HfZrHgIn [I4/mmm], at 15 GPa
functional: DFT-PBEsol
lowest optical phonon at the zone centre (negative if imaginary): 96.28 cm⁻¹

LiMgTlF4 [I4mm]
functional: mBEEF
volume: 15.7 Å³/atom